DFT results

[r2SCAN] BaSrMn4As4 in P4/mmm: heat of formation = -0.96 eV per atom
[PBE] Ca₂CrF₆ (calcium chromium fluoride) in No. 74: heat of formation = -3.33 eV per atom
[r2SCAN+U] MoI₃ (molybdenum iodide) in No. 193: heat of formation = -0.48 eV per atom; vs measured: MoI3 (phase not stated): formation enthalpy -113 kJ/mol
[r2SCAN] Hf4Ta5C5N4 in I4/mmm: heat of formation = -1.20 eV per atom
[rVV10] CuScP2Se6 in R3: heat of formation = -0.46 eV per atom
[r2SCAN+rVV10] MnSb₂S₄ in No. 72: heat of formation = -0.45 eV per atom
[r2SCAN+rVV10] CsHBrCl in No. 46: heat of formation = -1.36 eV per atom
[r2SCAN] BeLiBO₃ in No. 9: heat of formation = -2.64 eV per atom
[r2SCAN] Pb₂Hg₄CdF₁₀ (lead mercury cadmium fluoride) in No. 139: heat of formation = -1.95 eV per atom
[r2SCAN] Ba₃Al₂Si₃ (barium aluminum silicide) in No. 190: heat of formation = -0.37 eV per atom
[r2SCAN] MgRh₇H₂ (magnesium rhodium hydride) in No. 225: heat of formation = -0.14 eV per atom
[r2SCAN+rVV10] ZnSnSb2 in I-42d: heat of formation = -0.08 eV per atom
[r2SCAN] LaYPt₂In intermetallic in No. 136: heat of formation = -1.16 eV per atom
[r2SCAN] Sr₄NaSb₃O₁₂ in No. 14: heat of formation = -2.37 eV per atom
[r2SCAN] U3TiGe5 in P63/mcm: heat of formation = -0.55 eV per atom
[r2SCAN] TiNiSi-type PtTiGe: heat of formation = -0.84 eV per atom
[r2SCAN] Lu2CuPS2 in C2/m: heat of formation = -1.68 eV per atom
[r2SCAN+U+rVV10] BaNi₃V₂O₁₀H₂ in No. 166: heat of formation = -2.00 eV per atom
[r2SCAN0] Rb2TlScF6 in F-43m: heat of formation = -3.36 eV per atom
[r2SCAN+rVV10] Rb₂Te₂ (rubidium telluride) in No. 65: heat of formation = -1.00 eV per atom
[r2SCAN] MnSc₂VO₆ (manganese scandium vanadium oxide) in No. 146: heat of formation = -3.08 eV per atom
[HSE06] LiLuO₂ (lithium lutetium oxide) in No. 58: heat of formation = -2.93 eV per atom
[r2SCAN] Ta₂CN in No. 194: heat of formation = -0.96 eV per atom
[r2SCAN] Ca₃Au₂In intermetallic in No. 65: heat of formation = -0.73 eV per atom